Simulation summary

Li3GaAs2 in Cmce, temperature: 300, grain: 50 by r²SCAN => max. principal κ_L (300 K, BTE, r2SCAN) 5.82 W/mK, isotope-pure κ_ph at T = 300 K, averaged over directions (BTE, r2SCAN) 5.03 W/mK, r2SCAN BTE 4ph share of heat-carrying phonon scattering at T = 300 K 5 %, mean free path above which phonons carry half of the heat at 300 K (Boltzmann transport, r²SCAN) 45.5 nm, κ_lat along the a axis at 300 K from the phonon Boltzmann equation in r2SCAN 5.82 W/mK, κ_ph(300 K) parallel to b from the Peierls–Boltzmann equation at the r²SCAN level 3.74 W/mK
beta-osmium tetraphosphide, temperature: 300 by r²SCAN => max. principal κ_L (300 K, BTE, r2SCAN) 27.59 W/mK, isotope-pure κ_ph at T = 300 K, averaged over directions (BTE, r2SCAN) 26.62 W/mK, r2SCAN BTE 4ph share of heat-carrying phonon scattering at T = 300 K 1 %, mean free path above which phonons carry half of the heat at 300 K (Boltzmann transport, r²SCAN) 210.7 nm
Sm2O2Se in P-3m1, temperature: 300 by r²SCAN => max. principal κ_L (300 K, BTE, r2SCAN) 15.33 W/mK, isotope-pure κ_ph at T = 300 K, averaged over directions (BTE, r2SCAN) 14.71 W/mK, r2SCAN BTE 4ph share of heat-carrying phonon scattering at T = 300 K 5 %, mean free path above which phonons carry half of the heat at 300 K (Boltzmann transport, r²SCAN) 45.7 nm
AuScO2 in R-3m, temperature: 300 by r²SCAN => max. principal κ_L (300 K, BTE, r2SCAN) 21.80 W/mK, isotope-pure κ_ph at T = 300 K, averaged over directions (BTE, r2SCAN) 17.59 W/mK, r2SCAN BTE 4ph share of heat-carrying phonon scattering at T = 300 K 14 %, mean free path above which phonons carry half of the heat at 300 K (Boltzmann transport, r²SCAN) 41.9 nm
CsRbNaPO4 in P2_1/m, temperature: 300 by r²SCAN => max. principal κ_L (300 K, BTE, r2SCAN) 0.97 W/mK, lattice contribution to the thermal conductivity along the least conducting axis at 300 K, calculated by solving the BTE with the r²SCAN functional 0.80 W/mK, κ_ph anisotropy ratio (max/min, 300 K, r2SCAN-BTE) 1.22, isotope-pure κ_ph at T = 300 K, averaged over directions (BTE, r2SCAN) 0.91 W/mK, mean relative phonon linewidth at 300 K (BTE, r2SCAN) 6.7 %, relative coherence contribution to the lattice thermal conductivity at 300 K (BTE, r2SCAN) 23 %
RbZnAlP2 in P6_3mc, temperature: 300 by r²SCAN => max. principal κ_L (300 K, BTE, r2SCAN) 7.37 W/mK, minimum over directions of the r2SCAN lattice thermal conductivity (LTC) at 300 K 1.88 W/mK, κ_ph anisotropy (most conductive over least conductive direction) at T = 300 K in r2SCAN 3.9, isotope-pure κ_ph at T = 300 K, averaged over directions (BTE, r2SCAN) 5.62 W/mK, mode-averaged phonon linewidth normalized by frequency at 300 K with the r2SCAN meta-GGA 1.6 %, r2SCAN BTE 4ph share of heat-carrying phonon scattering at T = 300 K 10 %
Cu2BeGeS4 in I-42m, temperature: 300 by r²SCAN => max. principal κ_L (300 K, BTE, r2SCAN) 9.54 W/mK, isotope-pure κ_ph at T = 300 K, averaged over directions (BTE, r2SCAN) 9.38 W/mK, r2SCAN BTE 4ph share of heat-carrying phonon scattering at T = 300 K 11 %, mean free path above which phonons carry half of the heat at 300 K (Boltzmann transport, r²SCAN) 127.0 nm
WMoN4 in P-6m2, temperature: 300 by r²SCAN => max. principal κ_L (300 K, BTE, r2SCAN) 146.33 W/mK, isotope-pure κ_ph at T = 300 K, averaged over directions (BTE, r2SCAN) 170.09 W/mK, r2SCAN BTE 4ph share of heat-carrying phonon scattering at T = 300 K 1 %, mean free path above which phonons carry half of the heat at 300 K (Boltzmann transport, r²SCAN) 202.9 nm
hexagonal Li2O2 in P63/mmc, temperature: 300, grain: 5 by r²SCAN => max. principal κ_L (300 K, BTE, r2SCAN) 7.27 W/mK, isotope-pure κ_ph at T = 300 K, averaged over directions (BTE, r2SCAN) 6.81 W/mK, r2SCAN BTE 4ph share of heat-carrying phonon scattering at T = 300 K 18 %, mean free path above which phonons carry half of the heat at 300 K (Boltzmann transport, r²SCAN) 6.5 nm
K2UO4 in Pbam, temperature: 300 by r²SCAN => max. principal κ_L (300 K, BTE, r2SCAN) 9.41 W/mK, minimum over directions of the r2SCAN lattice thermal conductivity (LTC) at 300 K 2.04 W/mK, κ_ph anisotropy (most conductive over least conductive direction) at T = 300 K in r2SCAN 4.6, isotope-pure κ_ph at T = 300 K, averaged over directions (BTE, r2SCAN) 4.61 W/mK, mode-averaged phonon linewidth normalized by frequency at 300 K with the r2SCAN meta-GGA 2.7 %, relative coherence contribution to the lattice thermal conductivity at 300 K (BTE, r2SCAN) 5 %
CsTaWO6 in Ima2, temperature: 300 by r²SCAN => max. principal κ_L (300 K, BTE, r2SCAN) 3.35 W/mK, isotope-pure κ_ph at T = 300 K, averaged over directions (BTE, r2SCAN) 3.18 W/mK, r2SCAN BTE 4ph share of heat-carrying phonon scattering at T = 300 K 16 %, mean free path above which phonons carry half of the heat at 300 K (Boltzmann transport, r²SCAN) 7.5 nm
Ca6HgSI6Cl6 in R-3, temperature: 300 by r²SCAN => max. principal κ_L (300 K, BTE, r2SCAN) 0.55 W/mK, lattice contribution to the thermal conductivity along the least conducting axis at 300 K, calculated by solving the BTE with the r²SCAN functional 0.53 W/mK, κ_ph anisotropy ratio (max/min, 300 K, r2SCAN-BTE) 1.04, isotope-pure κ_ph at T = 300 K, averaged over directions (BTE, r2SCAN) 0.54 W/mK, mode-averaged phonon linewidth normalized by frequency at 300 K with the r2SCAN meta-GGA 5.5 %, wave-like tunneling fraction of the lattice thermal conductivity at 300 K calculated with r2SCAN 37 %